## GdB$_3$O$_6$ (R3)
DFT-r2SCAN results
bulk modulus: 181 GPa

## Al$_4$GeC$_4$(100) (Pnnm)
DFT-r2SCAN results
vacuum work function: 4.1 eV

## ZnLiSi (P$\bar{6}$m2)
the RPA on formation and cohesion (on r2SCAN's orbitals) results
E$_f$ (RPA): -0.16 eV/atom
RPA cohesive energy: 2.49 eV/atom

## Sc6GeTe5 (C2/m)
r2SCAN+rVV10 results
crystallographic density D$_x$: 5.52 g/cm³
E$_{hull}$ (compound itself excluded from the hull): 11 meV/atom
cohesive energy: 4.80 eV/atom
total density of states (TDOS) at E$_F$: 0.61 per eV per atom

## Ga$_{10}$Zn$_2$Ti$_3$Mg (P4/mmm)
DFT-r2SCAN results
net magnetization: 0.0 μB per atom

## VLaO$_4$(001) (I4$_1$/a)
DFT-r2SCAN results
E$_{vac}$ − E$_{VBM}$: 7.1 eV

## In$_3$CoCu$_4$Te$_8$(110) (P$\bar{4}$), slab: large
DFT-r2SCAN results
r²SCAN adsorption energy of H: 0.23 eV
CO adsorption energy (r2SCAN): -1.30 eV
r2SCAN adsorption energy of H relative to that of CO: 1.53 eV

## Al$_2$NiGeO$_6$ (R3)
r2SCAN+U results
V/N: 9 A^3/atom